First-principles data

| compound | space group | case | functional | remark | result |
|---|---|---|---|---|---|
| antiperovskite La3InO | - | uniaxially strained by +2.25% along [110], zero transverse strain | GGA-PBEsol | - | lowest optical phonon frequency at Γ (imaginary shown as negative) 78.79 cm⁻¹ |
| rhombohedral Ga2NAs | R3m | - | LDA | - | mean atomic volume 16.4 Å³/atom |
| monoclinic LaSc2Br3At6 | Cm | - | r2SCAN+D3(BJ) | - | mean atomic volume 39.3 Å³/atom |
| tetragonal MgAgP | P4/nmm | - | GGA-PBEsol | without LO-TO splitting | highest Γ-point phonon frequency 330 cm⁻¹ |
| monoclinic TaSn3S5Te2Se | Pm | - | r2SCAN+rVV10 | - | formation energy from the elements -0.56 eV atom⁻¹ |
| ScZrTaO6 | P42nm | +1.2% biaxial strain in the (001) plane | r²SCAN | without LO-TO splitting | highest Γ-point phonon frequency 812 cm⁻¹ |
| tetragonal Hg4SSe2Te | P-4m2 | - | Stillinger-Weber (force field) | - | modulus of rigidity (Hill average) 17.45 GPa; Young's modulus (Voigt–Reuss–Hill average) 47.02 GPa; C11 73.08 GPa; C12 35.26 GPa; C13 43.58 GPa; C33 70.62 GPa |
| monoclinic Li5AlO4 | P2/m | - | DD-r2SCANH | - | calculated band gap E_g 8.92 eV |
| monoclinic AlScGe2O7 | C2 | - | MACE-MPA-0+D3(BJ) (machine-learned potential) | without LO-TO splitting | highest Γ-point phonon frequency 888 cm⁻¹ |
| Sr4MgAsP7 | Cm | - | HSE06 | - | calculated band gap E_g 1.66 eV |
| tetragonal Zn3S2Se | I-4m2 | -1.5% biaxial strain in (100), no Poisson relaxation | PET-OMat-S (machine-learned potential) | - | E(ε) − E(0) 4.708 meV per atom; direction-averaged in-plane stress σ_ip (positive for tension) -2.454 GPa |
| MgPd2Cd3 | P6/mmm | on the lattice of MgPd2Zn3 | GGA-PBEsol | without LO-TO splitting | highest Γ-point phonon frequency 378 cm⁻¹ |